Computed values

[r²SCAN] MgZn5S5Se in Pm: lattice parameter a = 6.720 Å, lattice parameter b = 3.873 Å, c-axis length = 9.488 Å
[r²SCAN] SnLiBr₃, neutral vacancy on the lithium sublattice in a sheet, 20 atoms per supercell (remark: doubtful): valence band maximum below the vacuum level = 6.00 eV
[GGA-PBEsol] In₂Ga₆As₂Bi₅Sb in Fmm2: density of states N(E) averaged over approximately EF ± 0.4 eV = 0.125 states/eV per atom, ΔH_mix relative to InGa₃AsSb₃ (Pmm2) and InGa₃AsBi₃ (Pmm2) = 2.373 meV atom⁻¹
[HISS] Ga₂Te₅, sheet: valence band maximum below the vacuum level = 5.48 eV
[r²SCAN] ZrNi2Si2 in I4/mmm: density of states N(E) averaged over approximately EF ± 0.4 eV = 0.576 states/eV per atom
[GGA-PBEsol] CaMg4Sn3 in P4/mmm, Cd substituting for Mg, 6.25% Cd: density of states N(E) averaged over approximately EF ± 0.4 eV = 0.280 states/eV per atom
[r²SCAN] Ni₆Rh₆Ir₂WMo in I-42m: magnetic moment per atom = 0.44 μB/atom
[GGA-PBEsol] ZnBeTe₂ in Pmn2₁: effective mass of electrons = 0.37 m₀
[GGA-PBEsol] rutile MoO₂ in P4₂/mnm, (1 1 0) surface plane, 10.4 Å thick: work function φ = 5.31 eV; vs measured: MoO2 (P21/c): work function = 5.9 eV (photoemission spectroscopy)
[r2SCAN+rVV10] SrRuO3 in I4/mcm: density of states N(E) averaged over approximately EF ± 0.4 eV = 0.291 states/eV per atom, spin polarisation of the electronic states near the Fermi level = -78.51 %, highest spin moment of any atom = 1.243 Bohr magnetons; vs measured: SrRuO3 (perovskite, Pnma): ordered moment = 1.4 μB (for Ru, neutron diffraction)
[optB86b-vdW] CeSi2 in I41/amd, (110) surface, 10.0 Å film (remark: doubtful: the average over energy may be far from the value at the Fermi level itself, and can even change the other way): density of states N(E) averaged over approximately EF ± 0.2 eV = 2.169 states/eV per atom
[MACE-MPA-0 (machine-learned potential)] ScTeS in Cmcm, neutral tellurium on the scandium site, 36-atom host supercell, chemical potentials taken from the elemental phases: defect formation enthalpy ΔHf = 4.73 eV
[r²SCAN] RhPdAs in P-62m, (10-10) surface, 11.1 Å film: average nearest-neighbor distance = 2.443 Å, vertical distance between the film's topmost and bottommost nuclei = 9.649 Å, minimum distance between any two atoms = 2.366 Å
[GGA-PBEsol] HfTiN2 in Pmmn, (010) surface, 4.4 Å film: specific surface energy = 1.63 J/m²
[PBEsol+DMFT] CuCaO₂ in P4/mmm: max. long-lived d moment (PM state) = 0.234 Bohr magnetons, instantaneous d-shell moment (maximum over sites) = 0.792 Bohr magnetons, quasiparticle mass renormalization = 2.077
[MACE-MPA-0 (machine-learned potential)] Zr₃PbSrO₈ in Cm: incompressibility = 94 GPa
[MACE-MPA-0 (machine-learned potential)] Au₄SrSb in F-43m, neutral gold on the antimony site, 24-atom host supercell, chemical potentials taken from the elemental phases: defect formation enthalpy ΔHf = -0.05 eV
[r²SCAN] Co₂MoTi₃Si₃ in Amm2, hafnium substitutional on titanium (site 2 of 2), on 1 of 12 sublattice sites: density of states N(E) averaged over approximately EF ± 0.4 eV = 0.527 states/eV per atom
[PBEsol+D3(BJ)] Ga₂SeS in Cm, sheet, 2-layer slab (remark: doubtful): valence band maximum below the vacuum level = 5.57 eV
[r²SCAN] BaIrRhSi2 in I-4m2: formation energy per atom = -0.93 eV per atom
[r2SCAN+rVV10] InGaBi2 in I-42d, (110) surface, 4.6 Å film (remark: doubtful: it includes the strain energy of another functional's geometry): specific surface energy = 0.40 J/m²
[HISS] Ga2O3 in Pbcn: calculated lowest direct band-gap energy E_dir = 5.623 eV; vs measured: Ga2O3 (β, C2/m): smallest direct gap = 4.9 eV (ARPES)
[rVV10] TaSiTe in P4/nmm: incompressibility = 57 GPa
[SevenNet-0 (machine-learned potential)] Al₂ScYO₆ in Pmn2₁: transverse elastic wave velocity in the polycrystal = 4.691 km/s, Debye temperature from elastic constants = 721.0 K
[GGA-PBEsol] ZrHfAsP in R3m (remark: without LO-TO splitting): highest-frequency Γ mode without LO–TO splitting = 389 cm-1
[GGA-PBEsol] Zr2Ta2Rh in I4/mmm, (101) surface, 6.5 Å film: calculated bandgap = 0.00 eV
[BEEF-vdW] GaInAsSb in Pmn2₁, neutral antimony on the arsenic site, 32-atom host supercell, chemical potentials taken from the elemental phases (remark: doubtful: it includes the strain energy of another functional's geometry): defect formation enthalpy ΔHf = 0.49 eV
[BEEF-vdW] NbTi2Si3C6 in P3m1, Sc substituting for Ti (site 1 of 2), 1 in 6: substitution energy = 0.30 eV
[GGA-PBEsol] AlIn₂NP₂ in Imm2, (0 1 0) surface plane, 9.8 Å thick: specific surface energy = 0.86 J/m²
[r²SCAN] Fe2Co3 in R-3m, (0001) surface, 8.1 Å film: work function φ = 4.22 eV
[r²SCAN] AlV₈Ge₂ in C2/m, (0 0 1) surface plane, 16.8 Å thick (remark: doubtful: a missing or small moment may come from starting with too little spin, or none): specific surface energy = 2.58 J/m²
[HSE] NbTaO₄ in I4₁, neutral vacancy on the oxygen sublattice (site 4 of 4), 24 atoms per supercell: mean radial displacement of the defect's first coordination shell (positive outward) = -0.112 Å, largest displacement magnitude among host-lattice atoms = 0.334 Å